DFT results

Calculations on a surface Mg atom (bonded to 5 O, and to O of the adsorbate; 0.1 Å above the adsorbate-free surface's top heavy atom; one of 2 alike) beside reacted hexafluoroacetylacetone (enol) (split into C5HF6O2 (on Mg) and H (on O)) on clean MgO(100) (surface coverage 0.71 nm⁻²) with PBEsol ΔSCF on r2SCAN+rVV10 geometries (remark: its lab check passed, but had no case like this; other products may be lower) yield a Mg 2p3/2 binding energy shift relative to the substrate peak of 0.86 eV.